Simulation summary

We ran PBEsol on the Vac_Zr^0 defect (site 1 of 3) in HfZr3WC5 (R3m) (simulation box of 30 atoms) and found that its average DOS within approximately ±0.4 eV of the Fermi level is 0.401 states/eV per atom. When Sc2HfIn3 (P4/mmm) is calculated with r2SCAN+SOC, the average DOS within approximately ±0.4 eV of the Fermi level is 0.765 states/eV per atom. When the Re_Co defect in alpha-Co (P63/mmc) (sublattice concentration 1/36) is calculated with BEEF-vdW (remark: doubtful), the average DOS within approximately ±0.4 eV of the Fermi level is 0.978 states/eV per atom, the DOS spin polarization near E_F is -48.80 %, the total spin magnetic moment of the cell is 51.77 μB and the maximum site-projected spin moment is 1.633 μB. When W2Mo2Ir3Pt (Pmm2) is calculated with SCAN+rVV10, the average DOS within approximately ±0.4 eV of the Fermi level is 0.527 states/eV per atom. When the P_N defect in La2ZnN2 (I4/mmm) (sublattice concentration 1/10) is calculated with PBEsol, the average DOS within approximately ±0.4 eV of the Fermi level is 0.358 states/eV per atom. We ran PBEsol on the Zr_Ba defect (14-fold site) in Ba2Mg3Si4 (P-1) (sublattice concentration 1/8) and found that its average DOS within approximately ±0.4 eV of the Fermi level is 0.365 states/eV per atom. When Ti6Sn2O (Fm-3m) is calculated with HSE06, the average DOS within approximately ±0.4 eV of the Fermi level is 0.882 states/eV per atom. When the Mn_Sc defect (12-fold site) in Sc6MoAs2 (P-62m) (sublattice concentration 1/18) is calculated with r2SCAN, the average DOS within approximately ±0.4 eV of the Fermi level is 0.631 states/eV per atom, the DOS spin polarization near E_F is -0.56 %, the total spin magnetic moment of the cell is 4.317 μB and the maximum site-projected spin moment is 4.008 μB. We ran LDA on the Cu_Ga defect in ordered LaIn0.5Ga0.5 (P4/mmm) (sublattice concentration 1/8) and found that its average DOS within approximately ±0.4 eV of the Fermi level is 0.751 states/eV per atom. When a neutral Zr vacancy (8-fold site) in ScZr3Sn2 (P-4m2) (24-atom cell) is calculated with PBEsol, the average DOS within approximately ±0.4 eV of the Fermi level is 0.924 states/eV per atom. When NiRu3Co4Si3Ge (Pm) is calculated with HSE06, the average DOS within approximately ±0.4 eV of the Fermi level is 0.333 states/eV per atom. When GaB2As2Sb (Cm) is calculated with HSE12s, the average DOS within approximately ±0.4 eV of the Fermi level is 0.049 states/eV per atom.